crystal, space group, system, theory, result
tetragonal Mo2N, -, (110)-plane biaxial strain: +2%, PET-OMat-S (machine-learned potential), strain energy per atom 12.46 meV per atom; average in-plane stress (tensile positive) 8.206 GPa
θ-Al2O3, C2/m, +1.5% biaxial strain in the (001) plane, PET-OMat-S (machine-learned potential), strain energy per atom 5.415 meV per atom; average in-plane stress (tensile positive) 5.920 GPa
AlGa3O6, "Cm, no. 8", (010)-plane biaxial strain: -1%, MACE-MPA-0+D3(BJ) (machine-learned potential), strain energy per atom 2.362 meV per atom; average in-plane stress (tensile positive) -3.714 GPa
As5GaIn5P, "P3m1, no. 156", (0001)-plane biaxial strain: +0.75%, PET-OMat-S+D3(BJ) (machine-learned potential), strain energy per atom 1.116 meV per atom; average in-plane stress (tensile positive) 0.864 GPa
AsGaNi2, "Pmc21, no. 26", (001)-plane biaxial strain: +1%, MACE-MPA-0 (machine-learned potential), strain energy per atom 0.937 meV per atom; average in-plane stress (tensile positive) 1.077 GPa
h-MgO, -, (11-20)-plane biaxial strain: -1.6%, DFT (PBE), strain energy per atom 3.485 meV per atom; average in-plane stress (tensile positive) -2.946 GPa
BiNa2O6Ta, "P4/mmm, no. 123", "+2% strain along the [100] axis, no transverse cell relaxation", DFT (PBE), strain energy per atom 4.901 meV per atom; uniaxial tensile stress (negative in compression) 5.896 GPa
GeSi13, "Cm, no. 8", (001)-plane biaxial strain: -4.5%, DFT (PBEsol), strain energy per atom 50.29 meV per atom; average in-plane stress (tensile positive) -8.943 GPa
AlRu2Ta, "P4/mmm, no. 123", "[100], [001] shear strain component = +5.4%", PET-OMat-S (machine-learned potential), strain energy per atom 14.09 meV per atom; σ_shear 5.632 GPa
Hg2Te3Zn, "C2, no. 5", "+2% equibiaxial strain in (001), other strain components zero", DFT (PBE), strain energy per atom 3.067 meV per atom; average in-plane stress (tensile positive) 0.766 GPa
LaO8Ta2Y, "P2, no. 3", +0.8% strain applied along the [001] axis, SevenNet-l3i5+D3(BJ) (machine-learned potential), strain energy per atom 0.467 meV per atom; uniaxial tensile stress (negative in compression) 1.457 GPa
BeSeTeZn, "P3m1, no. 156", (0001)-plane biaxial strain: +0.75%, optB88-vdW, strain energy per atom 0.449 meV per atom; average in-plane stress (tensile positive) 0.219 GPa
HfNbSi4Ti2, "Pmmm, no. 47", (100)-plane biaxial strain: +1.5%, MACE-MPA-0 (machine-learned potential), strain energy per atom 3.846 meV per atom; average in-plane stress (tensile positive) 2.535 GPa
N2OTi2, "Cmc21, no. 36", "[100], [001] shear strain component = +1.2%", DFT (PBE), strain energy per atom 0.186 meV per atom; σ_shear 0.281 GPa
Ge8Se3Te5, "Cm, no. 8", (001)-plane biaxial strain: -1.5%, r2SCAN meta-GGA, strain energy per atom 2.204 meV per atom; average in-plane stress (tensile positive) -0.820 GPa
ZnFe2HfO6, R3, +1.5% shear strain between [0001] and [11-20], PET-OMat-S (machine-learned potential), strain energy per atom 0.452 meV per atom; σ_shear 0.868 GPa